{"compound": "wurtzite GaN", "space_group": "P63mc", "system": "interstitial Na, charge +1, no free-carrier scattering, 1e20 defects/cm³, averaged over directions", "method": "HSE06 (partly with r2SCAN force constants) + T-matrix and Boltzmann transport", "remark": "the same calculation in r2SCAN missed its lab check on dopants that give free carriers; the defect's scattering is probably a little low", "lattice thermal conductivity at 300 K with a boundary scattering length of 20 nm [W/(m K)]": 15.7, "lattice thermal conductivity at 300 K with a boundary scattering length of 100 nm [W/(m K)]": 34.4, "lattice thermal conductivity at 300 K with a boundary scattering length of 1000 nm [W/(m K)]": 74.6}